{"compound": "bare Cu(100)", "system": "surface Cu atom (bonded to 8 Cu, and to S of the adsorbate; 0.1 Å above the adsorbate-free surface's top heavy atom) beside intact adsorbed H2S, coverage 0.99 per nm²", "method": "r2SCAN on r2SCAN+rVV10 geometries", "atoms-in-molecules (AIM) charge on Cu in the ground state [e]": 0.10, "q_Bader(Cu) with the core hole (hole charge included) [e]": 0.59}